Simulation summary

near-interface O vacancy in Al2O3/Al0.25Ga0.75N(0001), interface 2 between Al0.25Ga0.75N (N face, (000-1)) and amorphous Al2O3, 2.9 Å into the Al2O3, 3 Al nearest neighbours
functional: HISS
remark: one site in one model; a metastable level in HSE06; includes a wider rearrangement of the stack; a lower structure may be missing; the same calculation in HSE06 missed its lab check
transition level above valence band of Al0.25Ga0.75N (+2/+1): 2.72 eV